Calculated properties

| compound | symmetry | case | method | remark | result |
|---|---|---|---|---|---|
| Al segregated at the Σ3 (112)[1-10] symmetric tilt grain boundary in fcc Rh | - | solute at the most compressed Rh site of the GB, 1 atom per 0.71 nm² | r2SCAN | this method missed its lab check | impurity segregation energy with respect to the substitutional position in bulk Rh (negative = attractive) 0.08 eV |
| amorphous multicomponent oxide with In, Ga and Zn cations in a mole ratio of 5:1:6 | - | Zn atom (bonded to 5 O; 2.52 Å from the defect) at interstitial H (charge -1; as a hydroxyl; nearest metals Zn at 2.4 Å, Zn at 2.5 Å, In at 2.6 Å, In at 2.6 Å and In at 3.1 Å) | r2SCAN | not checked against measurements; a learned potential made the glass; it may ionize in a larger cell; metals trap two of the electrons, and in HSE06 such forms are almost never as stable as charge +1; includes a lasting rearrangement of the glass; without the cell's charged background, about 0.2 eV higher per unit of positive charge; with the core hole its sign may differ | initial-state chemical shift of the Zn 1s binding energy from its mean in the defect-free film -0.22 eV; Zn 1s binding energy shift in the initial-state approximation, relative to the same atom without the defect 0.05 eV |
| mitrofanovite Pt₃Te₄ | - | cell and coordinates from the r²SCAN meta-GGA | r2SCAN + Boltzmann transport with a constant mean free path | this method missed its lab check; without dispersion, so weakly bound layers or chains may lie too far apart; so anisotropic that a polycrystal's value can lie far from the mean | Hall carrier concentration n_H at 295 K (from the magnitude of the mean R_H) 1.60 ×10²² cm⁻³; μ_Hall/ℓ (T = 295 K, MFP ℓ in nm) 1.81 cm2/V·s |
| amorphous ternary oxide containing gallium and zinc in a mole ratio of 1 to 5 | - | Zn atom (with a share of the trapped electrons; neighbours O at 1.94, 1.95 and 1.99 Å; nearest metal Zn at 2.58 Å; 2.07 Å from the defect) at an O vacancy (charge 0; the missing O was bonded to 4 Zn; nearest metals Zn at 1.5 Å, Zn at 1.7 Å, Zn at 2.0 Å, Zn at 2.1 Å and Zn at 2.8 Å) | r2SCAN | not checked against measurements; a learned potential made the glass; with the core hole its sign may differ | initial-state chemical shift of the Zn 1s binding energy from its mean in the defect-free film 1.01 eV; Zn 1s binding energy shift in the initial-state approximation, relative to the same atom without the defect 0.89 eV |
| diamond cubic Si | Fd-3m, #227 | B_{Si}–Pt_{Si} complex, charge 0, spin 1/2, about C3v symmetry, nucleus: Si with 3 Si at 2.37 to 2.39 Å and 1 Pt at 2.38 Å, 3.9 Å from the atom with the most spin, mean of 3 alike | DD-PBE0 on HSE06 geometries | the isotropic part lacks core polarization | isotropic HFCC of ²⁹Si -14.1 MHz; anisotropic ²⁹Si hyperfine constant b (A∥ = a + 2b) -2.73 MHz |
| LiF (100) surface | - | reaction Li(CH3)* → Li vacancy + Li(CH3)(g) at a top Li atom (originally bonded to 5 F), 1.18 nm^2 surface supercell | HSE06-D3(BJ)//r2SCAN+rVV10 | not checked against measurements | desorption energy of the etching product 3.33 eV |
| CuAu-I ordered In₀.₅Ga₀.₅As | P-4m2, #115 | C_{As} defect, In and Ga in alternate (001) planes (the real alloy is mostly random), charge -1, atom: As with 2 Ga at 2.50 to 2.57 Å and 2 In at 2.62 Å, 4.0 Å from the defect | HSE06 ΔSCF on r2SCAN geometries | such values missed their lab check; one k-point can split like atoms by about 0.3 eV | As 3d core-level shift (CLS) referenced to the ideal bulk crystal -0.30 eV |
| bare (111) face of copper | - | reaction C5HF6O2* + H2 → Hhfac + H* at a full inhibitor layer of hexafluoroacetylacetone (enol) (bound by Hhfac → C5HO2F6* + ½ H2; 2.7 per nm²), lateral cell area 1.48 nm², under 10 Pa of gas | transition-state theory on r2SCAN+rVV10 | this method missed its lab check on layers' densities and losses; a lower path may exist | log10 k_r (reverse reaction, k_r in s⁻¹) at 250 °C 6.1; log10 of the reaction probability at 250 °C -8.3 |
| a Si dangling bond (backed by three Si) near the interface of Al-doped HfO2/SiO2 on Si(001) | - | 0.7 Å into the Si from interface 1, the upper (001) face of Si against SiO2 | HISS | one site in one model; the same calculation in HSE06 failed its lab check | energy of the +1/0 charge transition level above the valence-band maximum of silicon 0.12 eV; energy of the 0/-1 charge transition level above the valence-band maximum of silicon 1.19 eV |
| LiRhIn₂ | Fm-3m, #225 | - | r2SCAN | not checked against measurements | electron-phonon coupling parameter 0.373; λ_tr 0.383; ω_ln (log-averaged phonon frequency) 11.5 meV |
| TaN | P-6m2, #187 | Hᵢ migration, highest TS for 3D diffusion, H coordination: 1 N, off-lattice host N | r2SCAN | - | nearest H–N separation 1.05 Å; off-center displacement of H from the vacancy at the nearest ideal N site 0.81 Å; H jump distance 2.94 Å |
| the reaction AlCpI2* → AlI2* + (Cp)* on Al/Ir-terminated IrAl(110) | - | - | rev-vdW-DF2 | further bonds break past the saddle | Al–C distance in the transition state, breaking bond 3.43 Å; magnitude of the imaginary frequency at the transition state in the rigid-slab approximation 123 cm⁻¹; Bader charge on the adsorbate in the transition state (net) -0.21 e; ZPE difference between transition state and initial state -0.03 eV |
| amorphous-state AlF₃ | - | reaction Al* + F* + Sn(acac)2(g) → Al(acac)* + SnF(acac)(g) at a top Al atom (originally bonded to 5 F), 1.39 nm^2 surface supercell | ωB97M-V//r2SCAN+rVV10 | not checked against measurements; one site of one small amorphous model | ΔE of ligand uptake -0.72 eV |
| Rh self-diffusion along the coincidence interface of Rh(111) with bcc Ta(110) | - | coincidence lattice with 6:5 surface cells, θ = 19.5°, ε(Ta) = -0.4%, -2.4% | PBEsol | the same calculation in r2SCAN missed its lab check; an idealized interface; metastable, as the host can rebuild around the defect | energy required to form a Rh vacancy 1.79 eV |
| a-Al₂O₃-coated a-SiO₂ | - | O atom (bonded to 1 Si at 1.71 Å and 2 Al at 1.84 to 2.07 Å; 4.3 Å from the defect's centre; 0.9 Å into the amorphous Al2O3 from the interface) at an O vacancy (charge +2; 0.5 Å into the amorphous SiO2 from the interface) in a stack | PBEsol ΔSCF on HSE06 geometries | atoms' shifts narrowly missed their lab check; one small model of the interface | O 1s chemical shift relative to the same atom in the absence of the defect 2.17 eV; O 1s binding-energy shift excluding final-state screening, vs. the same atom with no defect 2.13 eV; final-state term of ΔE_B(O 1s) relative to the same atom in the defect-free model 0.04 eV |
| cubic AlAs | - | Va_{As}–Hᵢ complex, energetically preferred configuration in each charge state | DD-r2SCAN | not checked against measurements | (-1/0) CTL above the VBM 1.91 eV; pressure coefficient of ε(0/-1) − E_V -4 meV/GPa; pressure derivative of the (0/-1) level depth below the conduction-band minimum -15 meV/GPa |
| Mo2 cluster adsorbed on clean MgO(100) | - | putative global minimum, unreacted with the surface | PBEsol | the same calculation in r2SCAN+rVV10 missed its lab check | E_b = [n E_adatom/slab − E_cluster/slab − (n − 1) E_slab]/n 2.41 eV; E_(N−1) + E_1 − E_N (adsorbed clusters and isolated adatom) 4.82 eV; formation energy per atom with respect to bulk metal 4.12 eV; binding energy per atom relative to free atoms (positive = bound) 3.00 eV |
| the gas-phase dissociative electron attachment e⁻ + MoCl5(NH2) → MoCl5 + NH2⁻ | - | - | PBE0-D3(BJ)//ωB97X-D3(BJ) | not checked against measurements | thermochemical onset at 0 K 0.84 eV |
| amorphous In-Zn oxide (In:Zn = 1:3) | - | O atom (neighbours Zn at 1.95 Å (which has 4 O), Zn at 1.99 Å (4 O), Zn at 2.00 Å (4 O), Zn at 2.02 Å (4 O); 2.69 Å from the defect) at interstitial H (charge 0; as H on metal; nearest metals Zn at 1.7 Å, Zn at 2.1 Å, Zn at 2.5 Å, Zn at 2.8 Å and Zn at 3.1 Å) | LAK on r2SCAN geometries | a learned potential made the glass; the structure isn't a minimum in HSE06; this form is never the stable one in HSE06 | s-projected atomic spin population (PAW sphere) 0.003 electrons; spin-up minus spin-down p occupancy of the atom's PAW sphere 0.079 electrons |
| AlN(0001) surface terminated by NH₂ on three quarters of the top Al and by NH₃ on the remaining quarter | - | reaction N-H* + HfCp2Cl2 → N-Hf(C5H5)Cl2* + CpH (with that N pulled off the surface, so that the unit has no bond to the surface; HfCp2Cl2 = dichlorobis(cyclopentadienyl)hafnium), simulation cell cross-section 1.00 nm² | optB88-vdW//r2SCAN+rVV10 | not checked against measurements; a product has no bond to the surface, and might desorb; the polar slab has an unscreened field | reaction energy with the products still adsorbed, referenced to the separated reactants 1.00 eV; overall reaction energy, separated reactants to separated products 1.55 eV; E_des of the gaseous product 0.55 eV |
| OH-terminated amorphous HfO₂ (6.7 OH nm⁻²) | - | reaction EtSH → SEt* + H* (by S-H scission; EtSH = ethanethiol), lateral cell area 1.19 nm², under 10 Pa of gas | transition-state theory on r2SCAN+rVV10 | this method missed its lab check on sticking probabilities; one patch of a glass that a learned potential made; other bonds change too; the product can fall back, so it assumes a further step that takes 1 s; with estimated vibrations | log10 of the net rate per site in s⁻¹ at 150 °C, for this reaction in the absence of competing ones -3.0; log10 of the net rate per site in s⁻¹ at 250 °C, for this reaction in the absence of competing ones -5.0; log10 of the net rate per site in s⁻¹ at 350 °C, for this reaction in the absence of competing ones -6.3; log10 of the net rate per site in s⁻¹ at 450 °C, for this reaction in the absence of competing ones -7.3 |
| gaseous Te(SH)2 | - | - | PBE0-D3(BJ) | - | interatomic distance between the central tellurium atom and the sulfur atom of the ligand 2.376 Å; q_IAO of the central Te 0.30 e; Bader charge of the central Te atom 0.56 e |
| gas-phase ion-pair formation e⁻ + HfF3(NMe2) → HfF3⁺ + NMe2⁻ + e⁻ | - | - | r2SCAN-D4//ωB97X-D3(BJ) | not checked against measurements | thermochemical onset at 0 K 11.55 eV |
| amorphous Al₂O₃ with a surface OH density of 7.2 nm⁻² | - | C atom (bonded to 2 H, N and C) of intact adsorbed BuNH2, θ = 0.90 nm⁻² | PBEsol ΔSCF on r2SCAN+rVV10 geometries | not checked against measurements; one small patch, and a learned potential made the glass; the surface is metastable, as it has a lower form | core-level C 1s binding-energy shift (relative to C bonded to 2 H, N and C in gaseous BuNH2) 0.34 eV |